First-principles data

## Br1 H1 K2 O1 (space group P2<sub>1</sub>/m, No. 11)
r²SCAN results
Br 4p orbital occupancy per atom: 5.7
bromine 4p band centre (filled states only, valence band top at zero): -1.25 eV

## Ba5 O9 Rh2 (space group P321, No. 150)
r²SCAN results
Ba 5p orbital occupancy per atom: 5.8
centroid of the occupied Ba 5p PDOS (E<sub>F</sub> = 0): -11.85 eV
Rh 4d orbital occupancy per atom: 7.0
centroid of the occupied Rh 4d PDOS (E<sub>F</sub> = 0): -3.44 eV
O 2p orbital occupancy per atom: 5.1
centroid of the occupied O 2p PDOS (E<sub>F</sub> = 0): -2.84 eV

## Ag2 As1 Bi1 Sr2 (space group P-6m2, No. 187)
r²SCAN+rVV10 results
Ag 4d orbital occupancy per atom: 9.9
centroid of the occupied Ag 4d PDOS (E<sub>F</sub> = 0): -5.56 eV
Bi 6s orbital occupancy per atom: 1.8
centroid of the occupied Bi 6s PDOS (E<sub>F</sub> = 0): -11.58 eV
Bi 6p orbital occupancy per atom: 4.6
centroid of the occupied Bi 6p PDOS (E<sub>F</sub> = 0): -2.68 eV

## Sc2Cr3Si4 (space group P41212)
r²SCAN results
Sc 3d orbital occupancy per atom: 2.0
centroid of the occupied Sc 3d PDOS (E<sub>F</sub> = 0): -2.43 eV
Cr 3d orbital occupancy per atom: 5.3
centroid of the occupied Cr 3d PDOS (E<sub>F</sub> = 0): -2.02 eV
Si 3p orbital occupancy per atom: 3.0
centroid of the occupied Si 3p PDOS (E<sub>F</sub> = 0): -3.54 eV

## TaI5Cl6 (space group P-1)
r²SCAN+rVV10 results
Ta 5d orbital occupancy per atom: 3.2
I 5p orbital occupancy per atom: 4.9
iodine 5p band centre (filled states only, valence band top at zero): -2.01 eV
Cl 3p orbital occupancy per atom: 5.3
chlorine 3p band centre (filled states only, valence band top at zero): -2.72 eV

## Ba1 Hg2 Rb2 Se4 (space group C2/m, No. 12)
r²SCAN+rVV10 results
Rb 4p orbital occupancy per atom: 6.0
rubidium 4p band centre (filled states only, valence band top at zero): -10.68 eV
Ba 5p orbital occupancy per atom: 6.0
barium 5p band centre (filled states only, valence band top at zero): -12.17 eV
Hg 5d orbital occupancy per atom: 10
mercury 5d band centre (filled states only, valence band top at zero): -6.49 eV

## V5Ni4Pt (space group P4/mmm)
r²SCAN results
V 3d orbital occupancy per atom: 4.0
centroid of the occupied V 3d PDOS (E<sub>F</sub> = 0): -1.89 eV
Ni 3d orbital occupancy per atom: 8.8
centroid of the occupied Ni 3d PDOS (E<sub>F</sub> = 0): -2.46 eV
Pt 5d orbital occupancy per atom: 8.8
centroid of the occupied Pt 5d PDOS (E<sub>F</sub> = 0): -4.48 eV

## Sr2Ca3Bi4 (space group P21/c)
r²SCAN+rVV10 results
Bi 6s orbital occupancy per atom: 1.8
bismuth 6s band centre (filled states only, valence band top at zero): -10.38 eV
Bi 6p orbital occupancy per atom: 4.7
bismuth 6p band centre (filled states only, valence band top at zero): -1.83 eV